## Ru3Ge7 in Im-3m, wavelength: 555, thickness: 200
PBEsol, from the optical spectrum results
plasma energy of the free electrons: 3.00 eV

## Dy5Se7 in C2/m
r2SCAN results
plasma energy in r2SCAN: 2.08 eV
resistivity at 300 K of a square wire 8 nm wide in r2SCAN: 66.8 μΩ cm
phonon-limited resistivity at 77 K by Ziman's formula: 16.60 μΩ cm
Drude lifetime of the electrons at 300 K in r2SCAN: 12.6 fs
rise of the phonon-limited resistivity with temperature at 300 K in r2SCAN: 0.351 % per K
ratio of the highest to the lowest resistivity by direction in r2SCAN: 9.08

## SrCa2O3 in P-3m1
r2SCAN results
shear modulus: 72 GPa
Young's modulus: 176 GPa

## Li2(OH)I in Pnma
HSE06 results
calculated band gap: 5.53 eV

## Fe3Pd8 in C2/m
r2SCAN results
mean ε2 of the transitions between bands from 800 to 2500 nm: 46.3
mean absorption of a small sphere in water from 700 to 1350 nm: 3.5 μm² per μm³
mean absorption of a small sphere in water from 400 to 700 nm: 12.1 μm² per μm³

## BeAu2SiTe4 in I-4
r²SCAN+rVV10 results
lattice thermal conductivity along a at 300 K by the Boltzmann equation in r2SCAN: 0.43 W/(m K)
lattice thermal conductivity along b at 300 K by the Boltzmann equation in r2SCAN: 0.43 W/(m K)
lattice thermal conductivity along c at 300 K by the Boltzmann equation in r2SCAN: 0.33 W/(m K)
free path beyond which half of the heat is carried at 300 K by the Boltzmann equation in r2SCAN: 6.1 nm
mean lattice thermal conductivity with one isotope of each element at 300 K by the Boltzmann equation in r2SCAN: 0.41 W/(m K)
share of the heat-carrying phonons' scattering that is by four-phonon collisions in r2SCAN with dispersion forces at 300 K: 29.8 %

## SrPd4Ga6 in P-6m2
r2SCAN results
net moment: 0.00 μB per atom

## inverse trirutile Cr2WO6
r²SCAN+U+rVV10 results
lowest optical vibration: 96 cm⁻¹

## ScTi2Pb in Cmcm
r2SCAN results
energy of formation: -0.21 eV per atom

## gadolinium stannate in Fd-3m
derived from displacements and Berry phases for the dielectric response (r²SCAN) results
mean frequency of the polar vibrations: 158 cm⁻¹

## Na2CdPb in F-43m
r2SCAN results
plasma energy in r2SCAN: 2.49 eV
resistivity at 300 K of a square wire 8 nm wide in r2SCAN: 128.8 μΩ cm
phonon-limited resistivity at 77 K by Ziman's formula in r2SCAN: 4.88 μΩ cm
Drude lifetime of the electrons at 300 K in r2SCAN: 35.1 fs
rise of the phonon-limited resistivity with temperature at 300 K in r2SCAN: 0.342 % per K
ratio of the highest to the lowest resistivity by direction in r2SCAN: 1.00

## TmCuIn2 in I4/mmm
r2SCAN results
remark: 4f moments left out
net moment: 0.00 μB per atom

## Sn2Te5 in C2/m
r2SCAN results
volume: 32.2 Å³ per atom

## Zr4Ir in I4/m, (100) surface
r2SCAN results
surface energy: 1.68 J/m²

## La3Pd7Ge4 in C2/m
r²SCAN, for the best-conducting or the mean polarisation results
remark: above a zero of ε1 at 1.36 eV that is too damped to count
energy of the lowest plasmon for the best-conducting or the mean polarisation: 12.98 eV

## RuGe2(10-1) slab in C2/m
r2SCAN results
work function: 4.59 eV

## Cd4Se3S(110) slab in I-42m
r²SCAN+rVV10 results
surface energy: 0.50 J/m²

## Hf2Ag2Au in Cmcm
r²SCAN, with independent particles results
film's extinction coefficient k at 365 nm: 2.29
film's refractive index n at 365 nm: 2.20

## Nb2MoB2 in P4/mbm, (301) surface
r2SCAN results
work function: 4.12 eV

## K2Na3SiP3 in Pnma
HSE06+D3 results
net moment: 0.00 μB per atom

## CoNi3Ga in R-3m, gap: HSE06, wavelength: 248, period: 100, width: 30, height: 150
an index that was given by hand results
remark: with an index that was given by hand
wire-grid extinction ratio at 248 nm: 23.8 dB
wire-grid transmittance at 248 nm: 45 %
film's refractive index n at 248 nm: 1.69
film's extinction coefficient k at 248 nm: 2.08

## La3BiO6(110) slab in I2_13
r2SCAN results
surface energy: 0.75 J/m²

## lithium metaarsenate in R3c
r2SCAN results
energy of formation: -1.57 eV per atom

## Zr4N(110) slab in Cmce
r²SCAN+rVV10 results
surface energy: 2.26 J/m²